{"compound": "Ba2CaYTe4 (barium calcium yttrium telluride)", "space_group": "P2/m, No. 10", "method": "r²SCAN+rVV10", "mean Bader basin volume (Ba) [Å³]": 29.1, "mean Bader basin volume (Ca) [Å³]": 15.0, "mean Bader basin volume (Y) [Å³]": 17.7, "mean Bader basin volume (Te) [Å³]": 48.8}
{"compound": "SrNi2Ge (strontium nickel germanide)", "space_group": "P6_3/mmc, No. 194", "method": "r2SCAN", "states at the Fermi level [per eV per atom]": 0.55}